First-principles data

At the RPBE//rev-vdW-DF2 level, CH₃CH₂CHC* dissociation to CH₃CHCHC* + H* on the NiAl(110) surface exposing both Al and Ni (remark: not checked against measurements) shows a reaction energy with each species adsorbed separately of 0.56 eV. At the rev-vdW-DF2 level, *Si₂H₆ → *SiH₃SiH₂ + *H on NiSi₂(111) (Si-terminated) (remark: not checked against measurements) shows a reaction energy with each species adsorbed separately of -0.76 eV. At the RPBE//rev-vdW-DF2 level, *COH → *CO + *H on NbSi₂(101̄2) (Si-terminated) (remark: not checked against measurements) shows a reaction energy with each species adsorbed separately of -1.05 eV. According to optB88-vdW//rev-vdW-DF2, *CHOH → *HCO + *H on Al₃Ta(110) (Al-terminated) (remark: not checked against measurements) has a reaction energy with each species adsorbed separately of -0.25 eV. According to r2SCAN+rVV10, the reaction [S]* + Ta(NMe2)5 → NMe2* + [S]Ta(NMe2)4* (Ta(NMe2)5 = pentakis(dimethylamido)tantalum) at a full inhibitor layer of butanethiol (bound by BuSH → C4H9* + S* + ½ H2; 2.7 per nm²), less one molecule per cell, on W (110), bare (1.48 nm² surface unit cell) (remark: not checked against measurements; the separated products may be too high) has an overall reaction energy, separated reactants to separated products of 2.80 eV. According to r2SCAN+rVV10//rev-vdW-DF2, the reaction BH* → B* + H* on Mo(321) (remark: not checked against measurements) has a reaction energy with each species adsorbed separately of -0.10 eV. At the rev-vdW-DF2//r2SCAN+rVV10 level, the reaction [C4H9O3P]H* + HfCl4 → [C4H9O3P]HfCl3* + HCl at a full inhibitor layer of butylphosphonic acid (bound by BuPO3H2 + OH* → PC4H10O3* + H2O; 3.4 per nm²), less one molecule per cell, on amorphous MoO₃, OH coverage 4.1 nm⁻² (native MoOx model) (1.46 nm² surface unit cell) (remark: not checked against measurements; one patch of a glass that a learned potential made; the reference layer relaxed to a lower form) shows a reaction energy from the separated reactants to the adsorbed products of -0.96 eV. At the r2SCAN+rVV10//rev-vdW-DF2 level, the surface step SiCH₃* + H* → CH₄* + Si* over Ni/Si-terminated NiSi(111) (remark: not checked against measurements) shows a reaction energy with each species adsorbed separately of 0.83 eV. At the rev-vdW-DF2 level, the elementary step SiHF₃* → SiHF₂* + F* on the Si-terminated (011) surface of PtSi (axes b < a < c) (remark: not checked against measurements) shows a reaction energy with each species adsorbed separately of -0.96 eV. At the RPBE//r2SCAN+rVV10 level, the reaction GeH2(g) → GeH2* (addition to dangling bonds; the Ge atom bridges the two sites) at the two atoms of one dimer (bare Ge and bare Ge) on bare germanium (001) wafer surface, 2×1 reconstructed (surface cell area 2.56 nm²) (remark: not checked against measurements) shows a reaction energy from separated reactants to product of -1.64 eV. According to r2SCAN+rVV10//rev-vdW-DF2, the bond scission of adsorbed CH₃C(C)CH that gives CH₃C(C)C* and H* on ruthenium (0001) (remark: not checked against measurements) has a reaction energy with each species adsorbed separately of 0.05 eV. According to RPBE//r2SCAN+rVV10, the reaction SiH3* + H* → SiH2* + H2(g) (elimination from an adsorbed fragment; the group's H leaves with the other site's H, and its Si atom bonds to that site) at two neighbouring atoms of a step's edge (C-SiH3 and C-H) on 4H-SiC(0001) with bilayer-height steps and H termination away from the reaction site (surface cell area 2.62 nm²) (remark: not checked against measurements) has an overall reaction energy, products separated of 2.02 eV, a ΔE_r to the adsorbed product state, prior to desorption of 2.05 eV and a desorption energy of the gas-phase product of -0.03 eV. According to rev-vdW-DF2//r2SCAN+rVV10, the reaction RuCp2 → Ru(C5H5)* + C5H5* (RuCp2 = bis(cyclopentadienyl)ruthenium) on amorphous HfO2 with 6.7 OH per nm² (1.19 nm² cell) (remark: not checked against measurements; one patch of a glass that a learned potential made) has a reaction energy from the separated reactants to the adsorbed products of 1.22 eV. At the RPBE//rev-vdW-DF2 level, the reaction CH2C* → CH2* + C* on N-terminated ε-TaN(10-11) (remark: not checked against measurements) shows a reaction energy with each species adsorbed separately of 0.49 eV. According to RPBE//rev-vdW-DF2, the bond scission of adsorbed CHC(CF₃)O that gives CC(CF₃)O* and H* on rhodium (111) (remark: not checked against measurements) has a reaction energy with each species adsorbed separately of -0.01 eV. According to r2SCAN+rVV10//rev-vdW-DF2, *CH₃NH₂ → *CH₃ + *NH₂ on the Si-terminated (112) facet of tetragonal-phase MoSi₂ (remark: not checked against measurements) has a reaction energy with each species adsorbed separately of -1.30 eV.